DFT results

## WSnS2Te2 (#8), nanosheet, 2 layers
hybrid DFT (HSE06) results
calculated Eg: 0.00 eV

## Bi3Se3O (#176), chlorine on the oxygen site, 1 in 4
DFT (r2SCAN) results
remark: doubtful
substitutional energy: 1.30 eV

## Ru2CuAl3 (P4/mmm)
DFT (PBEsol) results
remark: doubtful: the average over energy may be far from the value at the Fermi level itself, and can even change the other way
density of states within about 0.4 eV of the Fermi energy: 0.406 states/eV per atom

## TiTaMoRh (#216)
HSEsol+SOC results
density of states within about 0.2 eV of the Fermi energy: 0.257 states/eV per atom
⟨vF⟩: 4.364 10⁵ m/s

## ZrNbGa (#129), (1 0 0) surface plane, 7.6 Å film
DFT (r2SCAN) results
density of states within about 0.2 eV of the Fermi energy: 0.853 states/eV per atom

## CsPbTlBr6 (#149), (11-20) surface plane, 3.8 Å film
r2SCAN+rVV10 results
IP: 6.70 eV

## TiCoPdGa (I-4m2), neutral Co-on-Pd antisite, 32-atom cell, from the pure elements
hybrid DFT (HSE06) results
remark: doubtful: it includes the strain energy of another functional's geometry
formation energy E_f: 0.94 eV

## Pd2AuBi (#225), (1 1 0) surface plane, 4.6 Å film
DFT (PBEsol) results
calculated Eg: 0.00 eV

## Sr2Rh4BiSb3 (#21), neutral antimony vacancy (5-fold site), 30-atom cell, from the pure elements
hybrid DFT (HSE06) results
remark: doubtful: it includes the strain energy of another functional's geometry
formation energy E_f: 3.08 eV

## Nb4Fe2NiPtSn4 (#82)
DD-r2SCANH results
calculated Eg: 0.74 eV

## BSeS (#2)
HSE06+D3(BJ) results
calculated maximum gap around the Fermi energy: 2.610 eV
calculated highest occupied to lowest unoccupied eigenvalue gap: 2.610 eV

## HfZr2TiN4 (#99)
r2SCAN+SOC results
density of states within about 0.2 eV of the Fermi energy: 0.361 states/eV per atom